Computed values

1. BaTeBr (Immm, #71): HSE ΔE_f -1.94 eV per atom
2. Au5Cu (P-62m, #189): GGA-PBEsol volume 16.2 A^3/atom
3. TiMo2 (Cmmm, #65), at the lattice parameters of TiNb2: optB88-vdW density of states within about 0.2 eV of the Fermi energy 1.279 states/eV per atom
4. AuCuIn4 (P4/mmm, #123), (110)-plane biaxial strain: -0.5%: GGA-PBEsol (remark: without LO-TO splitting) ω_max(Γ) 168 cm-1